r2SCAN run on Ag8Al (I4/mmm) finished: theoretical density = 9.65 g/cm³, decomposition energy ΔEd (compound minus competing phases) = 24 meV atom⁻¹, cohesive energy = 2.96 eV atom⁻¹, DOS at EF = 0.27 per eV per atom
r2SCAN run on Hf4N (P-3m1) finished: theoretical density = 13.27 g/cm³, decomposition energy ΔEd (compound minus competing phases) = 63 meV atom⁻¹, cohesive energy = 6.83 eV atom⁻¹, DOS at EF = 0.82 per eV per atom
revTPSS run on Mn5GeB2 (I4/mcm) finished: theoretical density = 7.59 g/cm³, DOS at EF = 0.77 per eV per atom
r2SCAN run on Ir2Zn2Al (I4/mmm) finished: theoretical density = 13.38 g/cm³, decomposition energy ΔEd (compound minus competing phases) = 39 meV atom⁻¹, cohesive energy = 4.73 eV atom⁻¹, DOS at EF = 0.16 per eV per atom
HSE06 run on YSc7V8O32 (I-42m) finished: theoretical density = 3.86 g/cm³
r2SCAN run on Zr3InC2Bi (P2/m) finished: theoretical density = 8.01 g/cm³, decomposition energy ΔEd (compound minus competing phases) = 47 meV atom⁻¹, cohesive energy = 6.03 eV atom⁻¹, DOS at EF = 0.25 per eV per atom
r2SCAN+rVV10 run on ordered Hg0.5Zn0.5BeTe2 (I-4) finished: theoretical density = 6.25 g/cm³, decomposition energy ΔEd (compound minus competing phases) = 15 meV atom⁻¹, cohesive energy = 2.92 eV atom⁻¹
r2SCAN run on BaSc2O (Pm) finished: theoretical density = 3.58 g/cm³, decomposition energy ΔEd (compound minus competing phases) = 73 meV atom⁻¹, cohesive energy = 4.77 eV atom⁻¹, DOS at EF = 0.55 per eV per atom
r2SCAN run on LuV31C31H (Cm) finished: theoretical density = 6.11 g/cm³, decomposition energy ΔEd (compound minus competing phases) = 87 meV atom⁻¹, cohesive energy = 6.58 eV atom⁻¹, DOS at EF = 0.52 per eV per atom
r2SCAN run on Ti4Hg2AlN2 (R3m) finished: theoretical density = 8.28 g/cm³, decomposition energy ΔEd (compound minus competing phases) = 25 meV atom⁻¹, cohesive energy = 4.70 eV atom⁻¹, DOS at EF = 0.34 per eV per atom
r2SCAN+D4 run on ZrTe2 (P-31c) finished: theoretical density = 5.73 g/cm³, decomposition energy ΔEd (compound minus competing phases) = 19 meV atom⁻¹, DOS at EF = 0.17 per eV per atom; vs experimental value: ZrTe2 (P-3m1): density = 6.38 g/cm³
r2SCAN run on ordered In0.5Al0.5F2 (Cc) finished: theoretical density = 4.42 g/cm³, decomposition energy ΔEd (compound minus competing phases) = 15 meV atom⁻¹, cohesive energy = 4.76 eV atom⁻¹
r2SCAN run on Ru3Zn (P2_1/m) finished: theoretical density = 11.28 g/cm³, decomposition energy ΔEd (compound minus competing phases) = 128 meV atom⁻¹, cohesive energy = 5.01 eV atom⁻¹, DOS at EF = 0.93 per eV per atom
r2SCAN+rVV10 run on ordered ZrTe0.25Se1.75 (P3m1) finished: theoretical density = 5.46 g/cm³, decomposition energy ΔEd (compound minus competing phases) = 6 meV atom⁻¹, cohesive energy = 5.28 eV atom⁻¹
r2SCAN run on UNbB2 (Cmcm), ISPIN = 1 finished: theoretical density = 10.82 g/cm³, cohesive energy = 6.35 eV atom⁻¹, DOS at EF = 1.633 per eV per atom
r2SCAN run on NiTi17N18 (P4/mmm) finished: theoretical density = 5.49 g/cm³, decomposition energy ΔEd (compound minus competing phases) = 28 meV atom⁻¹, cohesive energy = 6.56 eV atom⁻¹, DOS at EF = 0.41 per eV per atom
r2SCAN run on Zn7BeTeSe7 (P3m1) finished: theoretical density = 5.22 g/cm³, decomposition energy ΔEd (compound minus competing phases) = 40 meV atom⁻¹, cohesive energy = 2.92 eV atom⁻¹
r2SCAN run on KTl3Cr2V2F12 (P-4m2) finished: theoretical density = 6.09 g/cm³, decomposition energy ΔEd (compound minus competing phases) = 56 meV atom⁻¹, cohesive energy = 4.34 eV atom⁻¹
r2SCAN+rVV10 run on Rb6NaLiSi8 (P213), no spin finished: theoretical density = 2.45 g/cm³, cohesive energy = 3.03 eV atom⁻¹
r2SCAN run on Cd15PdTe15 (Pc) finished: theoretical density = 5.78 g/cm³, decomposition energy ΔEd (compound minus competing phases) = 33 meV atom⁻¹, cohesive energy = 2.28 eV atom⁻¹
r2SCAN+D4 run on PtAuTiTe6 (P312) finished: theoretical density = 8.35 g/cm³, DOS at EF = 0.55 per eV per atom
r2SCAN run on Y2NiSi3Se (Cmcm) finished: theoretical density = 5.09 g/cm³, cohesive energy = 5.22 eV atom⁻¹, DOS at EF = 0.359 per eV per atom
r2SCAN run on V3W13SnSb (I4mm) finished: theoretical density = 15.59 g/cm³, decomposition energy ΔEd (compound minus competing phases) = 60 meV atom⁻¹, cohesive energy = 6.88 eV atom⁻¹, DOS at EF = 0.40 per eV per atom
r2SCAN+rVV10 run on AsO2 (C2/c) finished: theoretical density = 5.74 g/cm³, decomposition energy ΔEd (compound minus competing phases) = 61 meV atom⁻¹, cohesive energy = 4.14 eV atom⁻¹